gallium(III) nitride (GaN), N$_{\mathrm{i}}$–H$_{\mathrm{i}}$ pair, net spin 0 μB at charge +2 and 1 μB at charge +1 | DD-r2SCAN (remark: the pair isn't bound at some charges) | E(+1/+2) - E$_{VBM}$ 0.17 eV | E$_{CBM}$ - E(+1/+2) 3.52 eV
cubic AlGa$_3$P$_4$ (P$\bar{4}$3m), Re$_{\mathrm{Al}}$, an ordered alloy | DD-RSH-CAM (remark: spin-orbit coupling matters here, and is left out; less sure for a partly filled d or f shell; a charge may not be stable) | E(+1/+2) - E$_{VBM}$ 0.16 eV | E$_{CBM}$ - E(+1/+2) 2.22 eV
m-zirconium oxide, Y$_{\mathrm{Zr}}$–Ta$_{\mathrm{Zr}}$ pair, in its lowest form at each charge | DD-r2SCAN (remark: not checked against measurements) | E(0/+1) - E$_{VBM}$ 0.77 eV | shift per unit pressure of the (+1/0) defect level measured from the valence band edge, E$_T$ − E$_V$ 1 meV/GPa | linear pressure coefficient of E$_{CBM}$ − ε(+1/0) 1 meV/GPa
interstitial S inside the layer in free-standing monolayer MoSSe (Janus 2H) | dielectric-dependent range-separated hybrid r2SCAN (remark: the same atoms are lower as another defect; a charge is only barely stable; such values missed their lab check) | E(+1/+2) - E$_{VBM}$ 0.12 eV | E$_{CBM}$ - E(+1/+2) 2.47 eV | (+2/+1) transition level referenced to vacuum -6.21 eV
tetragonal AlInP$_2$ (P$\bar{4}$m2), Re$_{\mathrm{Al}}$ | DD-RSH-CAM (remark: spin-orbit coupling matters here, and is left out; less sure for a partly filled d or f shell) | E(0/+1) - E$_{VBM}$ 0.78 eV | E$_{CBM}$ - E(0/+1) 1.60 eV | E(−1/0) - E$_{VBM}$ 1.86 eV | E$_{CBM}$ - E(−1/0) 0.51 eV
baddeleyite-type hafnium dioxide, La$_{\mathrm{Hf}}$–F$_{\mathrm{O}}$ pair, in its lowest form at each charge | DD-r2SCAN (remark: its two charges lie on unlike sites or axes; not checked against measurements) | E(−2/0) - E$_{VBM}$ 6.10 eV | shift per unit pressure of the (0/-2) defect level measured from the valence band edge, E$_T$ − E$_V$ 8 meV/GPa | linear pressure coefficient of E$_{CBM}$ − ε(0/-2) 0 meV/GPa
C-type lanthanum(III) oxide, W$_{\mathrm{i}}$ | r2SCAN with HSE06 band edges (remark: a lower state may be missing; spin-orbit coupling matters here, and is left out; less sure for a partly filled d or f shell; r2SCAN misplaces the host's 4f levels; a charge may not be stable; the host's gap may be too narrow) | E(+2/+3) - E$_{VBM}$ 3.22 eV | E$_{CBM}$ - E(+2/+3) 1.70 eV | E(+1/+2) - E$_{VBM}$ 3.33 eV | E$_{CBM}$ - E(+1/+2) 1.60 eV
rhombohedral LaAlO3 (R-3c), Mg on Al's site next to interstitial H, in its lowest form at each charge | DFT (r2SCAN) (remark: not checked against measurements) | E(−2/0) - E$_{VBM}$ 3.61 eV
hafnium zirconate (HfZrO$_4$) (Pc), v$_{\mathrm{O}}$–v$_{\mathrm{O}}$ pair, on the O site with 2 Hf + 1 Zr neighbours at a mean 2.11 Å and the O site with 2 Hf + 2 Zr neighbours at a mean 2.19 Å, net spin 1 μB at charge +3 and 0 μB at charge +2, in a metastable form at charge +3 | hybrid DFT (HSE06) (remark: one charge is never the lowest (negative U); the pair isn't bound at some charges) | E(+2/+3) - E$_{VBM}$ 3.55 eV | E$_{CBM}$ - E(+2/+3) 2.07 eV
an adatom of Cs on free-standing monolayer 2H-WSe2 | rev-vdW-DF2 (remark: a shallow level, mostly set by the cell's size; depends on the cell's size; such values missed their lab check) | E(0/+1) - E$_{VBM}$ 1.25 eV | E$_{CBM}$ - E(0/+1) 0.35 eV | (+1/0) transition level referenced to vacuum -4.06 eV
beta-gallia, H$_{\mathrm{i}}$–S$_{\mathrm{O}}$ pair, on the O site with 3 Ga neighbours at a mean 1.91 Å, net spin 1 μB at charge +2 and 0 μB at charge +1 | HISS (remark: one charge is never the lowest (negative U); the pair isn't bound at some charges; this method missed its lab check) | E(+1/+2) - E$_{VBM}$ 1.31 eV | E$_{CBM}$ - E(+1/+2) 4.09 eV
germanium (Ge), N$_{\mathrm{Ge}}$–B$_{\mathrm{Ge}}$ pair, net spin 2 μB at charge -2 and 1 μB at charge -3 | hybrid DFT (HSE06) (remark: one charge is never the lowest (negative U); the spin is unsure; it has rearranged away from the named sites; the pair isn't bound at some charges) | E(−3/−2) - E$_{VBM}$ 0.65 eV | E$_{CBM}$ - E(−3/−2) 0.15 eV
an extra Ti atom in amorphous SiO2, mean over cells' lowest sites | DD-PBE0 on r2SCAN geometries (remark: not checked against measurements; a learned potential made the glass) | E(+2/+3) - E$_{VBM}$ 3.30 eV | E(+1/+2) - E$_{VBM}$ 5.73 eV
wurtzite AlN (P63mc), O on N's site, net spin 1 μB at charge 0 and 0 μB at charge -1 | DFT (r2SCAN) (remark: one charge is never the lowest (negative U); this method missed its lab check) | E(−1/0) - E$_{VBM}$ 4.52 eV | E$_{CBM}$ - E(−1/0) 0.39 eV
an extra Co atom in amorphous Nb2O5, mean over cells' lowest sites | DFT (r2SCAN) (remark: not checked against measurements; a learned potential made the glass; charge or spin leaves the guest in some cells; an electronic state is unsure) | E(0/+1) - E$_{VBM}$ 2.94 eV
aluminium antimonide (AlSb), K$_{\mathrm{i}}$ | r2SCAN+rVV10 with HSE06 band edges + a hydrogenic model with r2SCAN's band mass (remark: a lower state may be missing; spin-orbit coupling matters here, and is left out) | E(0/+1) - E$_{VBM}$ 1.72 eV | E$_{CBM}$ - E(0/+1) 0.03 eV
β-trisilicon tetranitride, Tc$_{\mathrm{Si}}$, net spin 1 μB at charge -2 and 0 μB at charge -3, in a metastable form at charge -3 | hybrid DFT (HSE06) (remark: one charge is never the lowest (negative U)) | E(−3/−2) - E$_{VBM}$ 5.66 eV | E$_{CBM}$ - E(−3/−2) 0.11 eV
cubic Al$_3$InAs$_4$ (P$\bar{4}$3m), Ir$_{\mathrm{In}}$, an ordered alloy | DD-RSH-CAM (remark: spin-orbit coupling matters here, and is left out; less sure for a partly filled d or f shell; a charge may not be stable) | E(+1/+2) - E$_{VBM}$ 0.24 eV | E$_{CBM}$ - E(+1/+2) 2.02 eV | E(−2/−1) - E$_{VBM}$ 2.22 eV | E$_{CBM}$ - E(−2/−1) 0.03 eV
Si2CN4 (Aea2), W on C's site | r2SCAN with HSE06 band edges (remark: spin-orbit coupling matters here, and is left out; less sure for a partly filled d or f shell; a charge may not be stable; an unsure finite-size correction; the carriers may be the host's own; the host's gap may be too narrow) | E(−4/−3) - E$_{VBM}$ 5.56 eV | E$_{CBM}$ - E(−4/−3) 0.21 eV
GaAl3P4 (P-43m), Si on Ga's site, an ordered alloy | r2SCAN with HSE06 band edges + a hydrogenic model with r2SCAN's band mass (remark: this method missed its lab check) | E(0/+1) - E$_{VBM}$ 2.16 eV | E$_{CBM}$ - E(0/+1) 0.15 eV
4H-carborundum, Re$_{\mathrm{Si}}$, in its lowest form at each charge | DD-r2SCAN (remark: its two charges lie on unlike sites or axes; not checked against measurements) | E(0/+1) - E$_{VBM}$ 2.15 eV | shift per unit pressure of the (+1/0) defect level measured from the valence band edge, E$_T$ − E$_V$ 5 meV/GPa | linear pressure coefficient of E$_{CBM}$ − ε(+1/0) -2 meV/GPa
rutile germanium oxide, N$_{\mathrm{i}}$ | r2SCAN with HSE06 band edges (remark: a lower state may be missing; the host's gap may be too narrow) | E(+1/+3) - E$_{VBM}$ 1.48 eV | E$_{CBM}$ - E(+1/+3) 2.28 eV
triclinic Ge$_4$Se$_3$S (P$\bar{1}$), Ta$_{\mathrm{Ge}}$, an ordered alloy, on the 2i site with 1 S + 2 Se neighbours at a mean 2.53 Å | G0W0@r2SCAN + r2SCAN+rVV10 relaxation energies (remark: spin-orbit coupling matters here, and is left out; less sure for a partly filled d or f shell; a charge may not be stable; not converged with the cell's size; not checked against measurements) | E(+2/+3) - E$_{VBM}$ 0.22 eV
zinc-blende SiGe (F-43m), Nb on Si's site, an ordered alloy, in its lowest form at each charge | DD-r2SCAN (remark: not checked against measurements) | E(0/+1) - E$_{VBM}$ 0.00 eV | shift per unit pressure of the (+1/0) defect level measured from the valence band edge, E$_T$ − E$_V$ 53 meV/GPa | linear pressure coefficient of E$_{CBM}$ − ε(+1/0) -70 meV/GPa
α-quartz SiO2 (P3221), Al on Si's site next to interstitial K, in its lowest form at each charge | DFT (r2SCAN) (remark: one charge would lose its carrier to a band; not checked against measurements) | E(0/+1) - E$_{VBM}$ -0.03 eV
hexagonal boron nitride, v$_{\mathrm{B}}$, net spin 1 μB at charge -2 and 0 μB at charge -3, in a metastable form at charge -3 | DD-r2SCAN (remark: an unsure charge correction) | E(−3/−2) - E$_{VBM}$ 5.60 eV | E$_{CBM}$ - E(−3/−2) 1.14 eV
interstitial O in amorphous In-Zn-O with an In/Zn atomic ratio of 1/1, at a site where it rests at charge 0 as a peroxide ion, with O bonded to In at 2.19 Å, In at 2.23 Å, In at 2.30 Å, and O bonded to Zn at 1.99 Å, In at 2.27 Å | hybrid DFT (HSE06) (remark: a learned potential made the glass; not checked against measurements, and a related check on crystals missed; a single hole may be bound too weakly; one site in one model; includes a lasting rearrangement of the glass) | E(−2/−1) - E$_{VBM}$ 0.63 eV
elemental silicon (Si), Te$_{\mathrm{Si}}$–Se$_{\mathrm{Si}}$ pair, net spin 0 μB at charge +2 and 1 μB at charge +1 | hybrid DFT (HSE06) | E(+1/+2) - E$_{VBM}$ 0.77 eV | E$_{CBM}$ - E(+1/+2) 0.37 eV
bixbyite indium sesquioxide, N$_{\mathrm{i}}$, net spin 1 μB at charge +4 and 0 μB at charge +3, in a metastable form at charge +3 | DD-r2SCAN (remark: the same atoms are lower as another defect; the host itself traps this carrier about as well) | E(+3/+4) - E$_{VBM}$ 0.84 eV | E$_{CBM}$ - E(+3/+4) 2.67 eV
monoclinic Al$_7$GaN$_8$ (Cm), Cr$_{\mathrm{i}}$, an ordered alloy | DD-RSH-CAM (remark: a lower state may be missing; less sure for a partly filled d or f shell; a charge may not be stable; this method missed its lab check) | E(−2/−1) - E$_{VBM}$ 5.89 eV | E$_{CBM}$ - E(−2/−1) 0.10 eV
zeta-niobia, Rh$_{\mathrm{Nb}}$ | r2SCAN with HSE06 band edges (remark: less sure for a partly filled d or f shell; a charge may not be stable; the host's gap is unsure) | E(−1/0) - E$_{VBM}$ 2.00 eV | E$_{CBM}$ - E(−1/0) 2.06 eV | E(−2/−1) - E$_{VBM}$ 2.15 eV | E$_{CBM}$ - E(−2/−1) 1.91 eV
tetragonal Al$_2$SbAs (P$\bar{4}$m2), Ir$_{\mathrm{Al}}$, an ordered alloy | hybrid DFT (HSE06) (remark: spin-orbit coupling matters here, and is left out; less sure for a partly filled d or f shell) | E(0/+1) - E$_{VBM}$ 0.28 eV | E$_{CBM}$ - E(0/+1) 1.06 eV | E(−1/0) - E$_{VBM}$ 1.16 eV | E$_{CBM}$ - E(−1/0) 0.18 eV